Computed values

Calculations on the etch step *RuOCl + *Cl → RuOCl2(g) (the Ru is an adatom, and takes Cl from the terrace) on Cl-covered Ru(10-10) (6.5 Cl atoms per nm² on the terrace) (periodic surface cell, 0.92 nm² in area) with r2SCAN+rVV10 (remark: r2SCAN+rVV10's magnetism here may be an artefact; the saddle may be that of another motion) yield an atomic charge of the reacting Cl atom at the transition state from Bader analysis of -0.49 e.